First-principles data

Compound	Space group	System	Theory	Li insertion capacity [mAh/g]
GeV4O8	F-43m	element: Li	derived from the filling of voids (a learned potential's choice of filling)	65
Nb4O5	Cmmm	element: Li	r²SCAN	115
lithium orthoniobate (Li$_{3}$NbO$_{4}$)	C2/m, monoclinic	element: Li	r²SCAN	145
vanadium(V) oxide (V$_{2}$O$_{5}$)	Cmm2, orthorhombic	element: Li	r²SCAN	142